Hf3Te2Se (R32) / DFT (r2SCAN) / shear modulus (Hill average): 65.79 GPa / Young's modulus (Hill average): 165.9 GPa / elastic constant C11: 163.6 GPa / elastic constant C12: 72.71 GPa / elastic constant C13: 92.90 GPa / elastic constant C33: 215.3 GPa
Al6Si5 (R-3c) / MACE-MPA-0 (machine-learned potential) / shear modulus (Hill average): 20.82 GPa / Young's modulus (Hill average): 57.10 GPa / elastic constant C11: 96.54 GPa / elastic constant C12: 51.26 GPa / elastic constant C13: 65.46 GPa / elastic constant C33: 119.0 GPa
cubic Mn2V (Fd-3m, cubic) / MACE-MPA-0 (machine-learned potential) / shear modulus (Hill average): 77.62 GPa / Young's modulus (Hill average): 206.0 GPa / elastic constant C11: 292.3 GPa / elastic constant C12: 151.3 GPa / elastic constant C44: 82.77 GPa / Poisson's ratio (Hill average): 0.327
orthorhombic Pt5PdB2 (Immm, orthorhombic) / MACE-MPA-0 (machine-learned potential) / shear modulus (Hill average): 56.41 GPa / Young's modulus (Hill average): 156.1 GPa / Poisson's ratio (Hill average): 0.383 / longitudinal speed of sound in a polycrystal: 4.229 km/s / transverse speed of sound in a polycrystal: 1.841 km/s / elastic Debye temperature: 258.3 K
rhombohedral TiCaH4 (R-3m, rhombohedral) / MACE-MPA-0 (machine-learned potential) / shear modulus (Hill average): 44.93 GPa / Young's modulus (Hill average): 110.3 GPa / elastic constant C11: 124.3 GPa / elastic constant C12: 36.78 GPa / elastic constant C13: 35.80 GPa / elastic constant C33: 144.3 GPa
BeZn2Te2Se (Cm) / DFT (r2SCAN) / shear modulus (Hill average): 30.11 GPa / Young's modulus (Hill average): 76.75 GPa / Poisson's ratio (Hill average): 0.275 / longitudinal speed of sound in a polycrystal: 4.269 km/s / transverse speed of sound in a polycrystal: 2.380 km/s
NaAlSiO4 (I-4) / SevenNet-0+D3(BJ) (machine-learned potential) / shear modulus (Hill average): 32.24 GPa / Young's modulus (Hill average): 81.69 GPa / elastic constant C11: 105.4 GPa / elastic constant C12: 25.83 GPa / elastic constant C13: 44.50 GPa / elastic constant C33: 85.19 GPa; vs experiment: NaAlSiO4 (nepheline, P63): shear modulus = 28.2 GPa (natural mineral, Southeast Tuva), Young's modulus = 70.1 GPa (natural mineral, Southeast Tuva)
orthorhombic GaRhGd (Cmcm, orthorhombic) / PET-OMat-S (machine-learned potential) / shear modulus (Hill average): 43.74 GPa / Young's modulus (Hill average): 113.1 GPa / energy relative to the P-62m structure: 51.61 meV/atom / Poisson's ratio (Hill average): 0.293 / longitudinal speed of sound in a polycrystal: 4.025 km/s / transverse speed of sound in a polycrystal: 2.179 km/s
hexagonal ordered Cs2RbSb0.5P0.5 (P-6m2, hexagonal), in the unit cell of Cs4K2SbP / DFT (r2SCAN) / shear modulus (Hill average): 5.63 GPa / Young's modulus (Hill average): 14.86 GPa / elastic constant C11: 24.41 GPa / elastic constant C12: 13.91 GPa / elastic constant C13: 6.70 GPa
rhombohedral PtPd3Te6 (R3m, rhombohedral) / MACE-MPA-0 (machine-learned potential) / shear modulus (Hill average): 14.83 GPa / Young's modulus (Hill average): 39.74 GPa / elastic constant C11: 82.34 GPa / elastic constant C12: 48.90 GPa / elastic constant C13: 26.31 GPa / elastic constant C33: 41.58 GPa
ZrFeRhTl (F-43m) / MACE-MPA-0 (machine-learned potential) / shear modulus (Hill average): 45.99 GPa / Young's modulus (Hill average): 124.0 GPa / elastic constant C11: 157.6 GPa / elastic constant C12: 124.9 GPa / elastic constant C44: 89.08 GPa / Poisson's ratio (Hill average): 0.348
hexagonal GaMn6Ge (P-6m2, hexagonal) / MACE-MPA-0 (machine-learned potential) / shear modulus (Hill average): 60.40 GPa / Young's modulus (Hill average): 148.1 GPa / elastic constant C11: 192.8 GPa / elastic constant C12: 76.93 GPa / elastic constant C13: 17.21 GPa / elastic constant C33: 206.6 GPa
tetragonal Ga2ZnY3 (I4/mmm, tetragonal), ordered, space group I4/mmm, 67% unlike pairs / PET-MAD-S 1.6 (machine-learned potential) / shear modulus (Hill average): 30.57 GPa / Young's modulus (Hill average): 78.73 GPa / highest zone-centre vibration of the computed cell: 181.2 cm⁻¹ / energy relative to the P4/mmm order: -16.89 meV/atom / Poisson's ratio (Hill average): 0.288 / longitudinal speed of sound in a polycrystal: 4.220 km/s
orthorhombic Zn3STe2 (C222, orthorhombic) / MACE-MPA-0 (machine-learned potential) / shear modulus (Hill average): 25.28 GPa / Young's modulus (Hill average): 65.97 GPa / Poisson's ratio (Hill average): 0.305 / longitudinal speed of sound in a polycrystal: 3.997 km/s / transverse speed of sound in a polycrystal: 2.118 km/s / elastic Debye temperature: 245.2 K
tetragonal Be4CdS2Se3 (I-4m2, tetragonal) / PET-OMat-S (machine-learned potential) / shear modulus (Hill average): 40.93 GPa / Young's modulus (Hill average): 103.3 GPa / elastic constant C11: 135.0 GPa / elastic constant C12: 26.11 GPa / elastic constant C13: 51.74 GPa / elastic constant C33: 123.2 GPa
orthorhombic Sn4CuLiScHf (Pmm2, orthorhombic) / PET-OMat-S (machine-learned potential) / shear modulus (Hill average): 37.47 GPa / Young's modulus (Hill average): 95.85 GPa / Poisson's ratio (Hill average): 0.279 / longitudinal speed of sound in a polycrystal: 3.978 km/s / transverse speed of sound in a polycrystal: 2.202 km/s / elastic Debye temperature: 266.2 K
CaZrWO6 (P312) / DFT (r2SCAN) / shear modulus (Hill average): 53.12 GPa / Young's modulus (Hill average): 137.3 GPa / elastic constant C11: 263.1 GPa / elastic constant C12: 135.3 GPa / elastic constant C13: 58.28 GPa / elastic constant C33: 105.8 GPa
trigonal Ga3Mn2 (P-3m1, trigonal) / PET-OMat-S (machine-learned potential) / shear modulus (Hill average): 49.50 GPa / Young's modulus (Hill average): 125.1 GPa / elastic constant C11: 156.8 GPa / elastic constant C12: 68.21 GPa / elastic constant C13: 32.83 GPa / elastic constant C33: 214.1 GPa
Hf4TiC5 (R-3m) / PET-OMat-S (machine-learned potential) / shear modulus (Hill average): 167.6 GPa / Young's modulus (Hill average): 405.1 GPa / elastic constant C11: 453.2 GPa / elastic constant C12: 119.9 GPa / elastic constant C13: 125.7 GPa / elastic constant C33: 439.6 GPa
trigonal Sr2SeI2 (P-3m1, trigonal) / PET-OMat-S+D3(BJ) (machine-learned potential) / shear modulus (Hill average): 10.26 GPa / Young's modulus (Hill average): 26.20 GPa / elastic constant C11: 40.72 GPa / elastic constant C12: 12.57 GPa / elastic constant C13: 12.03 GPa / elastic constant C33: 25.85 GPa
monoclinic SnIn2ZnN4 (Pm, monoclinic), in the unit cell of ZnGa2SnN4 / DFT (PBEsol) / shear modulus (Hill average): 38.55 GPa / Young's modulus (Hill average): 110.3 GPa / Poisson's ratio (Hill average): 0.430 / longitudinal speed of sound in a polycrystal: 6.329 km/s / transverse speed of sound in a polycrystal: 2.212 km/s / elastic Debye temperature: 323.6 K
monoclinic MnSc2Mg2S6 (C2/m, monoclinic) / MACE-MPA-0 (machine-learned potential) / shear modulus (Hill average): 37.87 GPa / Young's modulus (Hill average): 93.66 GPa / Poisson's ratio (Hill average): 0.237 / longitudinal speed of sound in a polycrystal: 6.050 km/s / transverse speed of sound in a polycrystal: 3.553 km/s / elastic Debye temperature: 436.3 K
Hf2HgC (Cmcm) / PET-OMAD-S (machine-learned potential) / shear modulus (Hill average): 73.11 GPa / Young's modulus (Hill average): 185.5 GPa / Poisson's ratio (Hill average): 0.269 / longitudinal speed of sound in a polycrystal: 4.020 km/s / transverse speed of sound in a polycrystal: 2.261 km/s / elastic Debye temperature: 294.0 K
tetragonal Al2In4Sb3As3 (P-4m2, tetragonal) / DFT (PBEsol) / shear modulus (Hill average): 25.24 GPa / Young's modulus (Hill average): 65.23 GPa / elastic constant C11: 90.51 GPa / elastic constant C12: 26.30 GPa / elastic constant C13: 40.66 GPa / elastic constant C33: 74.59 GPa